First-principles data

| Crystal | System | Method | Remark | Reaction enthalpy at 298 K [eV] |
|---|---|---|---|---|
| reaction Co(tmeda)Cl2(g) + 2 Zn(C2H5)2(g) → Co(s) + 2 Zn(C2H5)Cl(g) + CH3N(CH3)CHCHN(CH3)CH3(g) + C2H4(g) + C2H6(g) + H2(g) | tmeda: tetramethylethylenediamine | ωB97M-V with measured sublimation enthalpies | this method missed its lab check | 0.35 |
| reaction Ni(CH2CHCH2)Cp(g) + 8 HCOOH(g) → Ni(s) + 16 CO(g) + 13 H2(g) | - | CCSD(T) with measured sublimation enthalpies | - | 10.58 |
| the reaction Co(iPr-dad)2(g) + 2 SiH3N(CH3)2(g) → CoSi2(s) + 2 CH3NCH2(g) + 2 CH3CCH(g) + 3 C2H4(g) + 4 HCN(g) + 8 H2(g) | iPr-dad: 1,4-diisopropyl-1,4-diazabutadiene | ωB97M(2) with measured sublimation enthalpies and rev-vdW-DF2's formation energy of the solid | the same calculation in ωB97M-V missed its lab check | 12.49 |
| reaction Rh(acac)(CO)2(g) + 3 HCOOH(g) → Rh(s) + 10 CO(g) + 13/2 H2(g) | acac: acetylacetonate | ωB97M-V with measured sublimation enthalpies | this method missed its lab check | 7.04 |
| the reaction Cu(P(CH3)3)(acac)(g) + 2 [AlH(CH3)2]2(g) → CuAl(s) + Al(acac)(CH3)2(g) + 2 Al(CH3)3(g) + P(CH3)3(g) + 2 H2(g) | acac: acetylacetonate | ωB97M-V with measured sublimation enthalpies and rev-vdW-DF2's formation energy of the solid | this method missed its lab check | -1.60 |
| reaction Pt(CH3)3Cp(g) + CH3CH2I(g) + 2 H2(g) → Pt(s) + CpH(g) + C2H4(g) + 3 CH4(g) + HI(g) | - | ωB97M-V with measured sublimation enthalpies | this method missed its lab check | -2.85 |
| reaction Ni(acac)2(g) + 1/2 Si2Cl6(g) + 9/2 H2(g) → NiSi(s) + 2 CH2CHCHCCH2(g) + 3 HCl(g) + 4 H2O(g) | acac: acetylacetonate | ωB97M-V with measured sublimation enthalpies and rev-vdW-DF2's formation energy of the solid | this method missed its lab check | 3.96 |
| reaction of 5 MoI4(g) with 8 SiH3CH3(g) to give Mo5Si3(s), 5 SiI4(g), 8 H2(g) and 8 CH4(g) | - | ωB97M(2) with measured sublimation enthalpies and rev-vdW-DF2's formation energy of the solid | the same calculation in ωB97M-V missed its lab check | -16.27 |
| the reaction Ir(hfac)(CO)2(g) + 9/2 H2(g) + 3/2 O2(g) → Ir(s) + CF3CHO(g) + CO2(g) + 3 CO(g) + CH4(g) + H2O(g) + 3 HF(g) | hfac: hexafluoroacetylacetonate | ωB97M-V with measured sublimation enthalpies | this method missed its lab check | -7.66 |
| reaction Ti(C6H6)2(g) + 2 SiHCl3(g) + 4 H2(g) → TiSi2(s) + 4/3 C6H6(g) + 2 C2H4(g) + 6 HCl(g) | - | ωB97M-V with measured sublimation enthalpies and rev-vdW-DF2's formation energy of the solid | this method missed its lab check | 2.56 |
| reaction 2 AlH3(N(CH3)3)(g) + 2 WOCl4(g) → W(s) + WO2Cl2(g) + 2 AlCl3(g) + 2 N(CH3)3(g) + 3 H2(g) | - | ωB97M-V with measured sublimation enthalpies | this method missed its lab check | -5.53 |
| reaction Ru(Me-amd)2(CO)2(g) + 1/3 O3(g) → Ru(s) + 2 CH3NC(CH3)NCH2(g) + 2 CO(g) + H2O(g) | Me-amd: N,N'-dimethylacetamidinate | ωB97M-V with measured sublimation enthalpies | this method missed its lab check | -0.01 |